PmTb3S6 [P2_1/m] by r2SCAN meta-GGA → atomic volume 23.8 Å3/atom
V3Cr2B6 [Cmmm] by r2SCAN meta-GGA → atomic volume 8.3 Å3/atom
C14H16N10O8S2 [P-1] by r2SCAN+rVV10 → atomic volume 10.4 Å3/atom
ordered Cs0.5K0.5ReO4 [R-3m] by r2SCAN meta-GGA → atomic volume 19.3 Å3/atom
Ca2MgAg3 [P-3m1] by r2SCAN meta-GGA → atomic volume 22.8 Å3/atom
TiPdSb [P-62m] by r2SCAN meta-GGA → atomic volume 18.5 Å3/atom
TiFeCoGa [F-43m] by r2SCAN meta-GGA → atomic volume 11.9 Å3/atom
NpOBr [R-3m] by r2SCAN+rVV10 → atomic volume 22.8 Å3/atom
MnIn2I4 [P2_1/m] by r2SCAN+U+rVV10 → atomic volume 39.3 Å3/atom
Ag2MnAlS4 [I-4] by r2SCAN meta-GGA → atomic volume 21.5 Å3/atom
Sn6SbSe3S2 [C2/m] by r2SCAN+rVV10 → atomic volume 26.2 Å3/atom
ZrAuZn2 [F-43m] by r2SCAN meta-GGA → atomic volume 16.9 Å3/atom
HfPtZn [P-62m] by r2SCAN meta-GGA → atomic volume 17.0 Å3/atom
Co3PdSb12 [R-3] by r2SCAN meta-GGA → atomic volume 24.1 Å3/atom
Y3Rh9Sn3Ge2 [P-62m] by r2SCAN meta-GGA → atomic volume 17.2 Å3/atom
SnNbTe2 [P-6m2] by r2SCAN+rVV10 → atomic volume 28.1 Å3/atom